| Compound | System | Method | Remark | Result |
|---|---|---|---|---|
| interstitial C at an asymmetric Σ75 (3 -4 0)/(2 -11 10) GB in fcc Rh, 52.2° | site ranked 100 of 141 from the most stable by a learned potential, 0.92 solute atoms per nm² | r2SCAN | not checked against measurements; it moved off that site as it relaxed | E_seg relative to the most stable site in bulk Rh (negative if bound) -0.53 eV |
| lateral N diffusion within the coincidence-lattice interface of Rh(111) on Ti-terminated TiN(111) | matched at 16:13 surface cells, rotated by 13.9°, TiN strained by -0.4% and -0.4% | PBEsol | the same calculation in r2SCAN missed its lab check; an idealized interface | E_seg relative to the most stable bulk Rh site (negative = bound) -2.04 eV |
| C diffusion along the coincidence interface of Rh(111) with Al-terminated α-Al2O3(0001) | matched at 3:1 surface cells, rotated by 30°, Al2O3 strained by -2.2% and -2.2% | PBEsol | the same calculation in r2SCAN missed its lab check; an idealized interface; the cell's two interfaces act on each other across the thin layer | E_seg relative to the most stable bulk Rh site (negative = bound) 0.18 eV |